rev-vdW-DF2 predicts that an individual silver atom on otherwise adsorbate-free germanium (100) with rows of buckled dimers forming a p(2×2) structure (without surface reaction) (remark: the same calculation in r2SCAN+rVV10 missed its lab check; may include a change of the surface itself) has an E_bind vs. free atom (> 0 if bound) of 2.12 eV. r2SCAN+rVV10 predicts that a single W adatom on α-cristobalite SiO2(101) with 4.9 Si-H per nm² (without surface reaction) (remark: this method missed its lab check; rests on an intact structure that is metastable against reacting with the surface) has an E_bind vs. free atom (> 0 if bound) of 0.42 eV.